DFT results

GaO3Sc in R3c, rhombohedral, +2% biaxial strain in the (0001) plane | GGA-PBE | mean atomic volume: 11.3 Å³ per atom
GeO6Si2 in C222, orthorhombic, -2.25% biaxial strain in the (001) plane | DFT-LDA | ΔE vs. the undeformed cell: 4.804 meV atom⁻¹ | average of the two in-plane principal stresses (tension taken as positive): -2.401 GPa